Computed values

crystal & case & functional & smallest bond length between N of the adsorbate and Ir of the surface [angstrom] & N-N bond length of the adsorbed species [angstrom] \\
\hline
N2 on Me-amd-precovered Ir(111) (2.5 Me-amd/nm²) & 1.61 nm² cell, Me-amd: N,N'-dimethylacetamidinate & rev-vdW-DF2 & 1.89 & 1.13 \\